Simulation summary

Q: What does r²SCAN give for YSc3Al2N6 (P2/m, No. 10)?
A: The unit-cell parameter a is 5.470 Å, the unit cell dimension b is 3.146 Å and the unit cell dimension c is 7.700 Å.

Task: estimate the r²SCAN result for RhAuCuZn (F-43m, No. 216).
Answer: unit-cell parameter a 6.047 Å, ρ_calc 12.88 g/cm³, mean nearest-neighbour distance 2.619 Å and minimum nearest-neighbour distance 2.619 Å

Q: What does HSE06 give for HgPo (mercury polonide) (P3121, No. 152)?
A: The unit-cell parameter a is 4.797 Å and the unit cell dimension c is 10.49 Å.

Task: estimate the r²SCAN result for a substitutional Al impurity at the Co site (6-fold site) in Ti4Co7Ge6 (Im-3m, No. 229) (1-in-14 replacement).
Answer: unit-cell parameter a 7.654 Å, average of the 6 shortest interatomic distances from the doping site 2.496 Å and ΔV/V (per-atom volumes) 2.514 %

Q: What does r²SCAN give for Pt5Sn (Cmmm, No. 65)?
A: The unit-cell parameter a is 4.025 Å, the unit cell dimension b is 11.88 Å, the unit cell dimension c is 4.002 Å, the ρ_calc is 18.98 g/cm³, the mean nearest-neighbour distance is 2.796 Å and the minimum nearest-neighbour distance is 2.795 Å.

Task: estimate the PBEsol result for VOs (Pm-3m).
Answer: unit-cell parameter a 2.989 Å, ρ_calc 14.99 g/cm³, mean nearest-neighbour distance 2.589 Å and mean interatomic distance between osmium and its 8 nearest neighbouring atoms 2.589 Å

Q: What does r²SCAN give for a substitutional As impurity at the Si site (4-fold site) in CoNi2Si6 (C2/m, No. 12) (1-in-24 replacement)?
A: The unit-cell parameter a is 5.367 Å, the unit cell dimension b is 5.361 Å, the unit cell dimension c is 8.491 Å, the average of the 4 shortest interatomic distances from the doping site is 2.362 Å and the ΔV/V (per-atom volumes) is 1.333 %.

Task: estimate the r²SCAN result for Sn substituting for Cu in SrCuO2 (Cmcm) (1 in 8).
Answer: unit-cell parameter a 3.610 Å, unit cell dimension b 16.21 Å, unit cell dimension c 3.988 Å, average of the 4 shortest interatomic distances from the doping site 2.114 Å and ΔV/V (per-atom volumes) 2.346 %